With r²SCAN+rVV10 shifted to the HSE06 gap, we obtain for CuSbTe2 [Pnma] a refractive index along the a axis at 589 nm of 4.69, a n (E ∥ b, λ = 589 nm) of 4.82 and a refractive index n in the crystallographic c direction at λ = 589 nm of 5.15.